Computed values

In2Se2SrTe2 (Cccm); r2SCAN; electronic permittivity by r2SCAN: 6.95
Cd2CuGaS4 (I-42m); r2SCAN; electronic permittivity by r2SCAN: 6.56
Ag2F7GaZn (Imma); r2SCAN; electronic permittivity by r2SCAN: 2.60
Ag2GeHgS2Se2 (C2); r2SCAN; electronic permittivity by r2SCAN: 9.23
Li4O4Zr (Cmcm); r2SCAN; electronic permittivity by r2SCAN: 3.14
AgInSe3Zn (Cm); r2SCAN; electronic permittivity by r2SCAN: 7.80
Bi3O6Sc (Ia-3); r2SCAN; electronic permittivity by r2SCAN: 5.99
orthorhombic perovskite LaO3Y; r2SCAN; electronic permittivity by r2SCAN: 4.25
CF3I (Cmce); r2SCAN; electronic permittivity by r2SCAN: 2.49
CF3ORb (P21/c); r2SCAN; electronic permittivity by r2SCAN: 1.98
Ga4O8Sn (C2/m); r2SCAN; electronic permittivity by r2SCAN: 3.64
AlBr8Ta (Cmcm); r2SCAN; electronic permittivity by r2SCAN: 3.61
ordered CdTe0.5Se0.5 (I-42d); r2SCAN; electronic permittivity by r2SCAN: 7.08
SrCa3O4 (Cmmm); r2SCAN; electronic permittivity by r2SCAN: 3.53
GaO6Sm3 (Cmc21); r2SCAN; electronic permittivity by r2SCAN: 3.97
LiSmSe2 (I41/amd); r2SCAN; electronic permittivity by r2SCAN: 6.47
HfSe3 (P21/m); r2SCAN; electronic permittivity by r2SCAN: 9.27
Cu2MgIn2S5 (Cm); r2SCAN; electronic permittivity by r2SCAN: 7.35
Ga3Li2O8Sb (R-3m); r2SCAN; electronic permittivity by r2SCAN: 3.38
LaMoO5 (P21/c); r2SCAN; electronic permittivity by r2SCAN: 3.54
CuAlTeS (Cc); r2SCAN; electronic permittivity by r2SCAN: 7.49
Ga4In2O9 (P-3c1); r2SCAN; electronic permittivity by r2SCAN: 4.18
Ba2S3Zn (Pnma); r2SCAN; electronic permittivity by r2SCAN: 4.96
AsLi (P21/c); r2SCAN; electronic permittivity by r2SCAN: 11.86
S4SiZn2 (I-42m); r2SCAN; electronic permittivity by r2SCAN: 5.12
SSeW (P-3m1); r2SCAN; electronic permittivity by r2SCAN: 11.23
TlTiSbO6 (P312); r2SCAN; electronic permittivity by r2SCAN: 5.47
AgBaP (P63/mmc); r2SCAN; electronic permittivity by r2SCAN: 10.78
Ag2CdSiTe4 (I-4); r2SCAN; electronic permittivity by r2SCAN: 9.08
chalcopyrite As2MgSn; r2SCAN; electronic permittivity by r2SCAN: 9.63
chalcopyrite CuGaS2 (I-42d); r2SCAN; electronic permittivity by r2SCAN: 7.41 [expt.: electronic permittivity 6.15 (298 K)]
CsO8PSb2 (C2/m); r2SCAN; electronic permittivity by r2SCAN: 2.87